Relaxed structures from a DFT study of an ordered monolayer of the silanetriol C12H28O3Si (O-H* + R-Si(OH)3 → O-Si(OH)2R* + H2O, R = dodecyl) on hydroxylated wurtzite ZnO(0001), with 5.6 bridging OH per nm²; 3.7 molecules per nm², 2 per cell

They can include metastable forms, forms that only their symmetry keeps from distorting, and reference structures, such as a clean host or a free molecule. Many lattices were held, and may come from another functional. Learned potentials proposed many of the starting structures, and made any amorphous part.

A slab (24 C, 58 H, 31 O, 2 Si and 24 Zn atoms), relaxed in rev-vdW-DF2 with the first 27 atoms held:
139
Lattice="-5.587 6.4513 0 -5.587 -3.2257 0 0 0 48" pbc="T T F"
H -4.724 -1.65 1
H -4.724 1.576 1
H -4.724 4.802 1
O -4.727 -1.648 1.964
O -7.502 -0.028 1.997
O -1.915 -0.028 1.997
O -4.727 1.577 1.964
O -7.502 3.197 1.997
O -4.727 4.803 1.964
Zn -6.699 -1.641 2.592
Zn -3.689 -0.035 2.626
Zn -6.699 1.585 2.592
Zn -9.275 3.19 2.626
Zn -3.689 3.19 2.626
Zn -6.699 4.81 2.592
O -6.568 -1.639 4.586
O -3.836 -0.047 4.559
O -6.568 1.587 4.586
O -9.422 3.179 4.559
O -3.836 3.179 4.559
O -6.568 4.812 4.586
Zn -7.536 -0.026 5.166
Zn -1.949 -0.026 5.166
Zn -7.536 3.2 5.166
Zn -4.723 -1.661 5.272
Zn -4.723 1.565 5.272
Zn -4.723 4.791 5.272
O -4.713 -1.638 7.24
O -7.581 -0.036 7.191
O -1.969 -0.02 7.167
O -4.773 1.564 7.246
O -7.535 3.191 7.173
O -4.711 4.795 7.24
Zn -6.606 -1.639 7.823
Zn -6.608 4.819 7.814
Zn -3.797 -0.014 7.941
Zn -6.648 1.569 7.894
Zn -9.373 3.191 7.9
Zn -3.835 3.157 7.947
O -6.56 -1.636 9.804
O -6.562 4.84 9.781
O -3.795 0.018 9.924
O -6.722 1.562 9.901
O -3.894 3.096 9.949
O -9.362 3.2 9.891
Zn -4.735 -1.648 10.504
Zn -7.594 -0.112 10.498
Zn -1.913 -0.019 10.515
Zn -7.491 3.27 10.496
Zn -4.712 4.804 10.548
Zn -4.865 1.537 10.725
O -1.467 0.045 12.435
O -4.375 -1.44 12.5
O -7.532 -0.693 12.476
O -5.427 1.012 12.519
O -7.41 3.946 12.471
O -4.828 4.858 12.485
H -1.684 1.524 12.589
H -3.426 -1.698 12.657
H -4.502 -0.452 12.658
H -7.547 3.064 12.995
H -8.904 1.547 13.137
Si -6.325 5.167 13.058
Si -6.743 0.517 13.338
O -7.929 1.692 13.415
H -4.245 0.831 14.807
H -9.929 2.8 14.827
H -5.939 -1.122 14.934
C -6.288 5.013 14.922
C -6.219 -0.056 15.033
H -6.167 3.926 15.11
H -7.256 5.287 15.378
C -5.019 0.731 15.592
C -5.111 5.773 15.579
H -7.075 -0.024 15.731
H -5.329 1.767 15.832
H -5.473 -2.937 15.971
H -4.15 3.99 16.327
H -8.041 2.588 16.395
H -2.416 0.883 16.454
H -4.134 -0.964 16.583
C -4.426 4.995 16.706
C -4.389 0.086 16.825
C -8.757 2.466 17.231
C -3.128 0.806 17.3
H -5.142 4.825 17.535
H -5.128 0.039 17.648
H -3.38 1.849 17.578
H -9.016 3.491 17.562
H -6.073 2.47 18.04
H -6.042 -2.346 18.097
H -7.837 0.692 18.068
H -2.201 -0.93 18.188
C -8.077 1.727 18.384
C -2.443 0.112 18.476
C -1.167 0.811 18.942
C -6.799 2.411 18.873
H -7.031 3.46 19.147
H -6.991 -1.37 19.224
H -8.788 1.629 19.228
H -3.152 0.037 19.323
H -4.139 2.439 19.714
H -9.662 4.071 19.734
H -5.921 0.663 19.801
H -5.849 5.514 19.838
C -0.488 0.11 20.119
C -6.147 1.714 20.068
C -4.866 2.396 20.548
C -4.789 -2.429 20.579
H -5.013 -1.378 20.846
H -5.089 3.449 20.808
H -6.873 1.664 20.903
H -1.196 0.05 20.968
H -2.209 2.425 21.387
H -7.711 4.072 21.398
H -3.998 0.651 21.486
H -9.483 2.279 21.494
C -4.218 1.704 21.748
C -9.711 3.328 21.767
C -2.933 2.381 22.224
C -8.43 4.016 22.238
H -3.071 -1.388 22.514
H -3.151 3.433 22.493
H -4.943 1.663 22.584
H -10.428 3.275 22.609
H -5.838 -0.828 23.056
H -2.071 0.63 23.148
H -7.538 2.271 23.144
H -5.752 4.079 23.069
C -2.28 1.681 23.418
C -7.765 3.316 23.425
C -6.575 -0.869 23.876
C -6.485 4.01 23.89
H -6.762 0.168 24.202
H -6.692 5.038 24.234
H -3.002 1.643 24.256
H -8.486 3.257 24.262
H -6.109 -1.406 24.718
H -6.006 3.469 24.722

A slab (6 H, 27 O and 24 Zn atoms), relaxed in rev-vdW-DF2 with the first 27 atoms held:
57
Lattice="-5.587 6.4513 0 -5.587 -3.2257 0 0 0 48" pbc="T T F"
H -4.724 -1.65 1
H -4.724 1.576 1
H -4.724 4.802 1
O -4.727 -1.648 1.964
O -7.502 -0.028 1.997
O -1.915 -0.028 1.997
O -4.727 1.577 1.964
O -7.502 3.197 1.997
O -4.727 4.803 1.964
Zn -6.699 -1.641 2.592
Zn -3.689 -0.035 2.626
Zn -6.699 1.585 2.592
Zn -9.276 3.19 2.626
Zn -3.689 3.19 2.626
Zn -6.699 4.81 2.592
O -6.568 -1.639 4.586
O -3.836 -0.046 4.559
O -6.568 1.587 4.586
O -9.423 3.179 4.559
O -3.836 3.179 4.559
O -6.568 4.812 4.586
Zn -7.536 -0.026 5.166
Zn -1.949 -0.026 5.166
Zn -7.536 3.2 5.166
Zn -4.723 -1.661 5.272
Zn -4.723 1.565 5.272
Zn -4.723 4.791 5.272
O -7.598 -0.038 7.156
O -2.011 -0.038 7.156
O -7.598 3.188 7.156
O -4.707 -1.655 7.258
O -4.707 1.571 7.258
O -4.707 4.797 7.258
Zn -6.624 -1.651 7.75
Zn -6.624 1.575 7.75
Zn -6.624 4.801 7.751
Zn -3.814 -0.042 8.019
Zn -9.401 3.184 8.017
Zn -3.814 3.184 8.018
O -6.644 -1.651 9.698
O -6.644 1.575 9.698
O -6.644 4.8 9.699
O -3.807 -0.044 10.057
O -9.393 3.182 10.055
O -3.806 3.182 10.055
Zn -7.474 -0.038 10.434
Zn -1.888 -0.038 10.435
Zn -7.475 3.187 10.433
Zn -4.915 -1.655 10.693
Zn -4.915 1.572 10.694
Zn -4.914 4.796 10.692
O -5.914 -0.035 11.846
O -0.324 -0.035 11.845
O -5.91 3.188 11.844
H -6.051 -0.031 12.81
H -0.458 -0.028 12.81
H -6.043 3.191 12.809

A slab (24 C, 58 H, 31 O, 2 Si and 24 Zn atoms), relaxed in rev-vdW-DF2 with the first 27 atoms held:
139
Lattice="-5.587 6.4513 0 -5.587 -3.2257 0 0 0 48" pbc="T T F"
H -4.724 -1.65 1
H -4.724 1.576 1
H -4.724 4.802 1
O -4.727 -1.648 1.964
O -7.502 -0.028 1.997
O -1.915 -0.028 1.997
O -4.727 1.577 1.964
O -7.502 3.197 1.997
O -4.727 4.803 1.964
Zn -6.699 -1.641 2.592
Zn -3.689 -0.035 2.626
Zn -6.699 1.585 2.592
Zn -9.275 3.19 2.626
Zn -3.689 3.19 2.626
Zn -6.699 4.81 2.592
O -6.568 -1.639 4.586
O -3.836 -0.047 4.559
O -6.568 1.587 4.586
O -9.422 3.179 4.559
O -3.836 3.179 4.559
O -6.568 4.812 4.586
Zn -7.536 -0.026 5.166
Zn -1.949 -0.026 5.166
Zn -7.536 3.2 5.166
Zn -4.723 -1.661 5.272
Zn -4.723 1.565 5.272
Zn -4.723 4.791 5.272
O -7.56 3.228 7.148
O -4.744 -1.645 7.247
O -7.586 -0.053 7.189
O -1.974 -0.03 7.174
O -4.731 1.579 7.242
O -4.704 4.777 7.254
Zn -6.642 1.589 7.762
Zn -6.602 4.82 7.835
Zn -6.629 -1.654 7.864
Zn -3.806 -0.033 7.934
Zn -9.386 3.191 7.91
Zn -3.817 3.163 8.009
O -6.695 1.647 9.707
O -6.554 4.849 9.806
O -6.624 -1.673 9.862
O -3.836 -0.01 9.925
O -9.379 3.212 9.895
O -3.839 3.105 10.064
Zn -7.492 -0.011 10.506
Zn -7.5 3.257 10.458
Zn -4.789 -1.622 10.551
Zn -1.961 -0.044 10.563
Zn -4.928 1.499 10.636
Zn -4.715 4.82 10.581
O -6.101 0.442 11.968
O -6.991 3.466 12.445
O -4.361 -1.905 12.518
O -1.905 -0.411 12.499
O -4.887 5.129 12.536
H -3.474 -1.481 12.689
H -9.943 3.55 12.675
H -2.103 1.149 12.991
H -7.351 2.7 13.025
O -2.376 2.115 13.098
Si -6.425 4.937 13.096
H -8.922 1.404 13.306
Si -6.921 0.142 13.36
O -7.977 1.433 13.639
H -4.746 1.909 14.302
H -4.959 -0.641 14.562
C -5.774 0.054 14.824
H -5.487 -2.75 14.985
C -6.471 4.986 14.968
C -5.19 1.427 15.194
H -9.981 2.338 15.218
H -7.478 5.324 15.282
H -6.33 3.985 15.406
H -6.015 2.079 15.532
C -5.392 5.95 15.495
H -6.299 -0.382 15.694
H -3.2 3.269 15.834
H -3.274 0.754 15.943
C -4.128 1.367 16.293
C -3.63 2.751 16.712
H -4.366 -1.591 16.869
H -4.497 3.362 17.027
C -5.407 6.2 17.004
H -8.891 3.464 17.057
H -4.546 0.844 17.176
H -0.79 0.186 17.305
H -7.242 1.38 17.358
C -9.846 3.9 17.41
H -5.327 5.239 17.548
H -7.335 -1.14 17.556
C -2.607 2.722 17.846
C -7.685 0.882 18.243
H -8.545 1.511 18.544
H -3.186 -0.345 18.696
H -3.056 2.231 18.732
H -7.655 4.748 18.816
C -4.154 -2.266 18.906
H -5.724 2.754 18.935
H -5.793 0.235 19.071
C -3.014 -1.301 19.228
H -5.11 -1.851 19.277
C -6.661 0.851 19.377
H -9.593 3.237 19.461
C -6.17 2.234 19.806
H -7.036 2.849 20.116
H -7.103 0.334 20.252
H -1.902 0.914 20.476
H -4.257 4.112 20.533
H -0.762 -0.427 20.592
H -4.28 1.576 20.622
C -2.84 -1.02 20.718
C -5.149 2.182 20.943
C -1.708 -0.037 21.012
H -3.787 -0.627 21.133
H -8.236 4.482 21.257
C -4.662 3.556 21.402
H -5.591 1.644 21.806
H -5.522 4.149 21.769
H -8.268 2.195 22.093
H -2.744 2.878 22.116
H -6.161 -1.054 22.207
H -5.035 -2.389 22.451
C -1.531 0.253 22.501
C -3.592 3.479 22.492
C -6 -1.976 22.8
H -2.483 0.636 22.912
C -8.671 1.622 22.945
H -1.331 -0.695 23.04
H -9.482 2.221 23.391
H -3.996 2.925 23.361
H -7.869 1.53 23.696
H -4.886 0.303 23.996
C -5.898 -1.609 24.28
H -3.787 -1.061 24.289
H -6.861 -1.176 24.611
C -4.761 -0.63 24.572
H -5.758 -2.531 24.875
H -4.714 -0.363 25.639

A slab (24 C, 58 H, 31 O, 2 Si and 24 Zn atoms), relaxed in rev-vdW-DF2 with the first 27 atoms held:
139
Lattice="-5.587 6.4513 0 -5.587 -3.2257 0 0 0 48" pbc="T T F"
H -4.724 -1.65 1
H -4.724 1.576 1
H -4.724 4.802 1
O -4.727 -1.648 1.964
O -7.502 -0.028 1.997
O -1.915 -0.028 1.997
O -4.727 1.577 1.964
O -7.502 3.197 1.997
O -4.727 4.803 1.964
Zn -6.699 -1.641 2.592
Zn -3.689 -0.035 2.626
Zn -6.699 1.585 2.592
Zn -9.275 3.19 2.626
Zn -3.689 3.19 2.626
Zn -6.699 4.81 2.592
O -6.568 -1.639 4.586
O -3.836 -0.047 4.559
O -6.568 1.587 4.586
O -9.422 3.179 4.559
O -3.836 3.179 4.559
O -6.568 4.812 4.586
Zn -7.536 -0.026 5.166
Zn -1.949 -0.026 5.166
Zn -7.536 3.2 5.166
Zn -4.723 -1.661 5.272
Zn -4.723 1.565 5.272
Zn -4.723 4.791 5.272
O -4.721 -1.627 7.245
O -7.591 -0.049 7.197
O -1.977 -0.023 7.169
O -4.762 1.577 7.248
O -7.52 3.196 7.162
O -4.7 4.795 7.239
Zn -6.613 -1.65 7.836
Zn -6.599 4.825 7.809
Zn -3.801 -0.004 7.947
Zn -6.645 1.56 7.868
Zn -9.362 3.198 7.873
Zn -3.839 3.166 7.985
O -6.567 -1.677 9.827
O -9.322 3.23 9.849
O -6.54 4.86 9.769
O -3.812 0.05 9.946
O -6.713 1.533 9.855
O -3.911 3.124 10.009
Zn -4.721 -1.622 10.474
Zn -7.585 -0.116 10.49
Zn -7.463 3.26 10.462
Zn -1.92 -0.048 10.552
Zn -4.696 4.863 10.559
Zn -4.893 1.521 10.76
O -7.383 -0.703 12.441
O -6.896 3.654 12.377
O -4.309 -1.695 12.465
O -1.813 -0.224 12.526
O -5.711 1.401 12.548
O -4.791 5.352 12.471
H -1.758 1.535 12.645
H -6.383 2.783 12.613
H -3.436 -1.256 12.668
H -9.877 3.761 12.651
Si -6.312 5.106 13.063
H -8.805 1.581 13.393
Si -6.729 0.494 13.461
O -8.017 1.387 13.96
H -5.596 -1.272 14.713
H -3.992 0.693 14.728
C -6.22 4.837 14.913
C -5.937 -0.253 14.967
H -9.956 2.795 14.952
H -5.999 3.755 15.01
H -7.213 4.968 15.378
C -4.75 0.551 15.522
H -6.717 -0.364 15.743
C -5.129 5.642 15.659
H -5.08 1.567 15.811
H -5.579 -3.142 16.126
H -4.046 3.877 16.25
H -3.798 -1.159 16.427
H -2.17 0.789 16.483
H -8.075 2.569 16.481
C -4.107 -0.138 16.725
C -4.391 4.818 16.719
C -2.902 0.608 17.293
C -8.765 2.314 17.308
H -4.867 -0.272 17.52
H -5.093 4.53 17.526
H -3.219 1.609 17.646
H -9.083 3.274 17.759
H -7.739 0.509 17.92
H -6.052 2.345 18.067
H -7.487 5.307 18.061
H -5.87 -2.437 18.234
C -2.222 -0.151 18.432
C -8.019 1.487 18.358
C -6.763 2.174 18.9
C -1.02 0.576 19.031
H -2.964 -0.352 19.231
H -8.703 1.259 19.199
H -7.033 3.179 19.28
H -6.93 -1.663 19.417
H -5.784 0.385 19.632
H -4.092 2.24 19.756
H -5.63 5.244 19.765
H -9.553 3.9 19.909
C -6.067 1.387 20.011
C -5.924 6.24 20.149
C -4.825 2.082 20.572
C -10.28 3.714 20.724
H -6.787 1.206 20.834
H -5.104 3.093 20.929
H -1.065 -0.402 20.962
H -4.984 -1.739 21.104
H -3.864 0.306 21.348
H -9.322 1.92 21.455
H -2.187 2.183 21.485
H -7.637 3.8 21.555
C -4.156 1.31 21.711
C -9.594 2.923 21.837
C -2.927 2.011 22.291
C -8.343 3.608 22.387
H -4.894 1.14 22.519
H -10.311 2.751 22.663
H -3.216 3.014 22.66
H -8.619 4.601 22.789
H -1.983 0.225 23.058
H -7.351 1.813 23.065
H -5.852 -1.144 23.203
H -5.655 3.689 23.205
C -2.261 1.23 23.426
C -7.629 2.802 23.473
C -6.609 -1.3 23.989
C -6.382 3.502 24.013
H -2.999 1.065 24.234
H -8.336 2.602 24.301
H -6.862 -0.31 24.405
H -6.636 4.477 24.46
H -6.139 -1.891 24.791
H -5.877 2.899 24.784

A slab (6 H, 27 O and 24 Zn atoms), relaxed in rev-vdW-DF2 with the first 27 atoms held:
57
Lattice="-5.587 6.4513 0 -5.587 -3.2257 0 0 0 48" pbc="T T F"
H -4.724 -1.65 1
H -4.724 1.576 1
H -4.724 4.802 1
O -4.727 -1.648 1.964
O -7.502 -0.028 1.997
O -1.915 -0.028 1.997
O -4.727 1.577 1.964
O -7.502 3.197 1.997
O -4.727 4.803 1.964
Zn -6.699 -1.641 2.592
Zn -3.689 -0.035 2.626
Zn -6.699 1.585 2.592
Zn -9.275 3.19 2.626
Zn -3.689 3.19 2.626
Zn -6.699 4.81 2.592
O -6.568 -1.639 4.586
O -3.836 -0.047 4.559
O -6.568 1.587 4.586
O -9.422 3.179 4.559
O -3.836 3.179 4.559
O -6.568 4.812 4.586
Zn -7.536 -0.026 5.166
Zn -1.949 -0.026 5.166
Zn -7.536 3.2 5.166
Zn -4.723 -1.661 5.272
Zn -4.723 1.565 5.272
Zn -4.723 4.791 5.272
O -7.507 -0.059 7.192
O -1.98 -0.021 7.16
O -4.76 1.611 7.227
O -7.604 3.197 7.161
O -4.724 -1.683 7.254
O -4.691 4.785 7.255
Zn -6.646 1.612 7.849
Zn -6.615 4.794 7.752
Zn -6.597 -1.682 7.896
Zn -3.839 -0.02 7.865
Zn -3.755 3.16 7.938
Zn -9.396 3.179 8.029
O -6.587 4.826 9.702
O -3.897 0.085 9.819
O -6.717 1.686 9.813
O -6.554 -1.77 9.91
O -3.672 3.112 9.947
O -9.445 3.15 10.061
Zn -2.031 -0.108 10.397
Zn -7.364 -0.052 10.46
Zn -4.775 4.68 10.453
Zn -4.899 1.63 10.643
Zn -4.679 -1.533 10.705
Zn -7.508 3.341 10.659
O -2.801 -1.461 11.835
O -5.643 3.313 11.835
O -5.789 -0.016 11.863
H -2.727 -1.343 12.799
H -5.89 0.031 12.83
H -5.624 3.386 12.806
